TiVN2 [P4/mmm], (110) surface, 6.2 Å film by PET-OMat-S (machine-learned potential) => specific surface energy 0.89 J m-2
cubic Cs₂SiF₆ [Fm3̄m, cubic], (110) slab, 6.3 Å film by DFT (LDA) (remark: doubtful: it includes the strain energy of another functional's geometry) => specific surface energy 0.24 J m-2
rhombohedral GaAlN₂ [R3m, rhombohedral], (112̄0) slab, 6.3 Å film by DFT-PBEsol => specific surface energy 2.16 J m-2
Al2GaP2As [P3m1], (11-20) surface, 5.9 Å film by optB88-vdW (remark: doubtful: it includes the strain energy of another functional's geometry) => specific surface energy 1.01 J m-2
rock-salt SrO [Fm-3m], (110) surface, 9.1 Å film by PET-MAD-S 1.6+D3(BJ) (machine-learned potential) => specific surface energy 1.56 J m-2
monoclinic HgZn₅Te₆ [Cm, monoclinic], (010) slab, 6.5 Å film by DFT-r2SCAN => specific surface energy 0.33 J m-2
monoclinic HfTiO₄ [P2/c, monoclinic], (001) slab, 10.2 Å film by revPBE (remark: doubtful: it includes the strain energy of another functional's geometry) => specific surface energy 0.96 J m-2
cubic AlN [F4̄3m, cubic], (110) slab, 4.7 Å film by r2SCAN+D3(BJ) (remark: doubtful: it includes the strain energy of another functional's geometry) => specific surface energy 2.78 J m-2